Calculated properties

Ta2VFeCo2 (C2/m) was studied in r²SCAN-L (remark: doubtful: it includes the strain energy of another functional's geometry), where its energy of mixing from Ta2VFe3 and Ta2VCo3 in the R-3m structure equals 19.29 meV/atom.